Sc4Rh3Al (P4/mmm, No. 123) by r²SCAN → absorption of a small sphere in water (400 to 700 nm) 19 μm²/μm³, absorption of a small sphere in water (700 to 1350 nm) 6.7 μm²/μm³
CaPtZnGa2 (Imm2) by r²SCAN → absorption of a small sphere in water (400 to 700 nm) 21 μm²/μm³, absorption of a small sphere in water (700 to 1350 nm) 4.6 μm²/μm³
LaCo2GeP (I4mm, No. 107) by r²SCAN → absorption of a small sphere in water (400 to 700 nm) 16 μm²/μm³, absorption of a small sphere in water (700 to 1350 nm) 7.6 μm²/μm³
antiperovskite Dy3AlC by r²SCAN → absorption of a small sphere in water (400 to 700 nm) 11 μm²/μm³, absorption of a small sphere in water (700 to 1350 nm) 4.9 μm²/μm³
Y7Pt2S2 (Imm2, No. 44) by r²SCAN → absorption of a small sphere in water (400 to 700 nm) 23 μm²/μm³, absorption of a small sphere in water (700 to 1350 nm) 7.1 μm²/μm³
LaYSb (I4/mmm, No. 139) by r2SCAN+rVV10 → absorption of a small sphere in water (400 to 700 nm) 19 μm²/μm³, absorption of a small sphere in water (700 to 1350 nm) 6.9 μm²/μm³
Ni6Si2B (P-62m) by r²SCAN → absorption of a small sphere in water (400 to 700 nm) 15 μm²/μm³, absorption of a small sphere in water (700 to 1350 nm) 6.3 μm²/μm³
Y2IrSi3 (Fmmm) by r²SCAN → absorption of a small sphere in water (400 to 700 nm) 11 μm²/μm³, absorption of a small sphere in water (700 to 1350 nm) 6.2 μm²/μm³